Simulation summary

crystal  case  theory  remark  mean Born effective charge of P along a [e]  mean Born effective charge of P along b [e]  mean Born effective charge of P along c [e]  mean Born effective charge of O along a [e]  mean Born effective charge of O along b [e]  mean Born effective charge of O along c [e]
rutile TiO2 with 1 La for Ti and 1 P for Ti in 8 formula units  lowest arrangement found, stress-free, space group P1, the ideal rutile cell's axes a ≤ b  PBEsol on r²SCAN+rVV10 geometries  not checked against measurements; the rutile cell is partly reconstructed  2.85  3.47  4.86  -2.17  -2.47  -2.82